First-principles data

With r2SCAN+D3(BJ), we obtain for a Nb substitutional on Zr (next to 4 S and 2 Se) in monoclinic SSeZr in Pm, no. 6 (1 in 8) (remark: doubtful) a net spin magnetic moment per cell of 1 μ_B and a largest on-site spin moment of 0.568 μ_B.

With DFT (PBEsol), we obtain for a Mg substitutional on In (5-fold site) in rhombohedral Cd$_3$In$_2$O$_6$ in R3m, no. 160 (1 in 6) (remark: doubtful) a net spin magnetic moment per cell of 0.500 μ_B and a largest on-site spin moment of 0.100 μ_B.

With r2SCAN+D3(BJ), we obtain for a Sb substitutional on Se (site 2 of 4) in triclinic ordered In$_{0.625}$Ga$_{0.375}$Se$_{0.5}$S$_{0.5}$ in P1, no. 1 (1 in 8) (remark: doubtful: the moment doesn't fit the electron count, so bands are partly filled on this k-mesh) a net spin magnetic moment per cell of 0.790 μ_B and a largest on-site spin moment of 0.126 μ_B.

With optPBE-vdW, we obtain for a Bi substitutional on Sn (site 1 of 2) in rhombohedral ordered Na$_{0.5}$Li$_{0.5}$SnBr$_3$ in R3, no. 146 (1 in 6) a net spin magnetic moment per cell of 1 μ_B and a largest on-site spin moment of 0.357 μ_B.